DFT results

Formula & Method & As height above the topmost atoms of the clean surface [Å] & As displacement from the ideal lattice site [Å] & Shortest As–Si distance [Å] & Shortest As–Ta distance [Å] & Atoms-in-molecules (AIM) charge of arsenic [e] & max. host atom displacement [Å] \\
\hline
As-substituted TaSi₂(101̄2) (Si-terminated, one Si → As, site depth 1.9 Å) & rev-vdW-DF2 & -1.81 & 0.10 & 2.56 & 2.56 & -0.78 & 0.25 \\